DFT results

hybrid DFT (HSE06) run on ZrPd14Bi (P4/mmm, No. 123), neutral Pd monovacancy (site 3 of 5), supercell of 32 atoms finished: DOS within ~0.4 eV of EF = 0.596 states/eV per atom
r2SCAN+D3(BJ) run on Ti2Sn3SSe9 (Cm, No. 8) finished: DOS within ~0.4 eV of EF = 0.324 states/eV per atom
DFT (r2SCAN) run on Ru2CoNi3Al6 (P4mm, No. 99) finished: DOS within ~0.4 eV of EF = 0.405 states/eV per atom
r2SCAN+SOC run on SrNiSn3 (I4mm), K substituting for Sr, 1 in 5 finished: DOS within ~0.4 eV of EF = 0.354 states/eV per atom
DFT (r2SCAN) run on NbNiSi2 (P4/nmm, No. 129), neutral Si monovacancy (8-fold site), supercell of 32 atoms finished: DOS within ~0.4 eV of EF = 0.479 states/eV per atom, spin polarization ratio near the Fermi energy = -9.26 %, largest atomic spin magnetic moment = 0.490 μ_B
BLYP run on Ba6Zn6Ge3SnSi2 (P-62m, No. 189) finished: DOS within ~0.4 eV of EF = 0.314 states/eV per atom
DFT (r2SCAN) run on Sc5Co2Au (Fmmm) finished: DOS within ~0.4 eV of EF = 0.978 states/eV per atom
DFT (r2SCAN) run on Ag3Cu2Al3 (P3m1, No. 156), neutral Al on the Cu site (next to 3 Al and 9 Cu), supercell of 32 atoms finished: DOS within ~0.4 eV of EF = 0.303 states/eV per atom